Calculated properties

formula & symmetry & method & optical dielectric constant (real part, 633 nm) & imaginary dielectric function ε_2(633 nm) \\
\hline
Mg7Zn2Al2 & C2/m & r2SCAN & -34 & 19 \\